Simulation summary

[r2SCAN+U] LiGaVO4 (C2/c): density = 4.48 g/cm³, energy above competing phases = 72 meV/atom
[r2SCAN+U] Fe₃VO₆ (C2): density = 4.78 g/cm³, energy above competing phases = 42 meV/atom
[r2SCAN+D3] Cd₂(OH)₄·3H₂O (C2): density = 3.53 g/cm³, energy above competing phases = 13 meV/atom
[r2SCAN+rVV10] Cs₃As₁₁ (P1), NM calculation: density = 4.22 g/cm³, cohesive energy = 2.92 eV/atom
[r2SCAN] CsSb₃F₁₀ (Cm): density = 4.14 g/cm³, energy above competing phases = 46 meV/atom, cohesive energy = 3.79 eV/atom
[r2SCAN] Fe₅Be₂P (Ima2): density = 6.58 g/cm³, energy above competing phases = 42 meV/atom, cohesive energy = 4.47 eV/atom, states at Fermi level = 0.51 per eV per atom
[r2SCAN] Li₆NBr₃ (I4/m): density = 2.78 g/cm³, energy above competing phases = 28 meV/atom, cohesive energy = 3.04 eV/atom
[r2SCAN] LaRu₃Ga₂ (P6/mmm), NM calculation: density = 9.19 g/cm³, cohesive energy = 5.09 eV/atom, states at Fermi level = 1.28 per eV per atom
[r2SCAN] NaBF₄ (Pnma): density = 2.72 g/cm³, cohesive energy = 4.96 eV/atom [measured: NaBF4 (Cmcm): density 2.47 g/cm³ (293.15 K)]
[PBE] Ti2Fe5 (P6/mmm): density = 6.99 g/cm³, energy above competing phases = 108 meV/atom, cohesive energy = 5.17 eV/atom, states at Fermi level = 0.71 per eV per atom
[r2SCAN] K₄Te₂(CO₃) (P3̄m1): density = 2.89 g/cm³, energy above competing phases = 15 meV/atom, cohesive energy = 3.95 eV/atom
[r2SCAN] TiCrH4 (R-3m): density = 4.11 g/cm³, energy above competing phases = -3 meV/atom, cohesive energy = 3.20 eV/atom, states at Fermi level = 0.25 per eV per atom
[r2SCAN+U] GdFeO3-type BiMnO₃: density = 8.56 g/cm³, energy above competing phases = 32 meV/atom [measured: BiMnO3 (perovskite): density 8.43 g/cm³ (from unit-cell volume)]
[PBE] LiFePd₆ (Fm3̄m): density = 9.96 g/cm³, energy above competing phases = -8 meV/atom, cohesive energy = 3.79 eV/atom, states at Fermi level = 1.01 per eV per atom
[r2SCAN] Cs₂AgSbBr₆ double perovskite (Fm3̄m): density = 4.56 g/cm³, energy above competing phases = -4 meV/atom, cohesive energy = 2.72 eV/atom
[r2SCAN] Li₂Mn₃CuP₃ (P4/nmm): density = 3.94 g/cm³, energy above competing phases = 5 meV/atom, cohesive energy = 3.62 eV/atom